Crystal  Symmetry  Case  Functional  (11-20) out-of-plane strain [%]
Ca2TeF2  P-3m1  (11-20) in-plane biaxial strain of -1.5%  HSE06  1.603
ZnS  P3m1  -0.8% biaxial strain in the (11-20) plane  r2SCAN  0.646
hexagonal Laves phase Mn2Co3Ge  P63/mmc  -1% biaxial strain in the (11-20) plane  r2SCAN  0.689
epsilon-ditungsten carbide  -  (11-20) in-plane biaxial strain of +2%  r2SCAN  -1.670
AuPd  R-3m  (11-20) in-plane biaxial strain of -3%  r2SCAN  4.412
Ga7P4Sb3  R3m  (11-20) in-plane biaxial strain of -1.5%  r2SCAN  0.907
praseodymium oxysulfide  P-3m1  (11-20) in-plane biaxial strain of +1.5%  PBEsol  -1.117
Mg6FeGe2  P-62m  (11-20) in-plane biaxial strain of -4.5%  r2SCAN  2.970
hexagonal diamond silicon  -  (11-20) in-plane biaxial strain of -1.2%  r2SCAN  0.574
delafossite silver indium oxide  R-3m  (11-20) in-plane biaxial strain of -1%  HSE06  0.859
corundum-type Ta2Mg4O9  P-3c1  (11-20) in-plane biaxial strain of +2%  PBEsol  -1.440
Al3Ga3P4N2  P3m1  (11-20) in-plane biaxial strain of -3.6%  HSE06  2.716